RhCoMnHf [F4̄3m]
functional: AM05
density of states within about 0.2 eV of the Fermi energy: 0.538 states/eV per atom
Fermi-surface average of v_F: 3.123 10⁵ m/s
spin polarization P close to the Fermi level: 10.36 %
largest on-site spin moment: 3.674 μB

AlAuPd₂ [P4/mmm]
functional: AM05
density of states within about 0.2 eV of the Fermi energy: 0.316 states/eV per atom
Fermi-surface average of v_F: 8.179 10⁵ m/s
Hill-averaged shear modulus G_H: 51.93 GPa
Hill-averaged Young's modulus: 141.3 GPa
elastic constant C11: 224.9 GPa
elastic constant C12: 127.5 GPa

PtAs [P6₃/mmc]
functional: DFT (PBEsol)
density of states within about 0.2 eV of the Fermi energy: 0.475 states/eV per atom
Fermi-surface average of v_F: 6.840 10⁵ m/s
Hill-averaged shear modulus G_H: 26.56 GPa
Hill-averaged Young's modulus: 75.52 GPa
elastic constant C11: 192.9 GPa
elastic constant C12: 140.3 GPa

beta-Cr2N [P-31m], at 8 GPa
functional: LAK
density of states within about 0.2 eV of the Fermi energy: 0.976 states/eV per atom